Simulation summary

[DFT-r2SCAN] (100) LiInSn₂ surface in P4/mmm, tetragonal: γ_surf = 0.39 J/m²
[DFT-r2SCAN] (101̄7) BiSn₄PTe₄ surface in R3m, rhombohedral: γ_surf = 0.28 J/m²
[DFT-r2SCAN] BaSb2O6 in P-31m, (10-11) surface: γ_surf = 0.88 J/m²
[r2SCAN+rVV10] InSnGeAs in Pmn21, (122) surface: γ_surf = 0.82 J/m²
[DFT-r2SCAN] (010) CsFeAl₂F₉ surface in C2/c, monoclinic: γ_surf = 0.50 J/m²
[r2SCAN+rVV10] Cu2Al2Te3Se in C2, (20-1) surface: γ_surf = 0.58 J/m²
[r2SCAN+rVV10] SnSb2Te4 in P2/m, (001) surface: γ_surf = 0.26 J/m²
[DFT-r2SCAN] (112̄4) HfTaB₄ surface in P6/mmm, hexagonal: γ_surf = 2.40 J/m²
[DFT-r2SCAN] YW2O6 in Pmc21, (100) surface: γ_surf = 1.27 J/m²
[r2SCAN+rVV10] (110) Cs₂Ge₂Te₅ surface in P2₁3, cubic: γ_surf = 0.20 J/m²
[DFT-r2SCAN] ZrTi3 in Pmmn, (010) surface: γ_surf = 2.00 J/m²
[r2SCAN+rVV10] (112) LaSnS surface in P4/nmm, tetragonal: γ_surf = 0.92 J/m²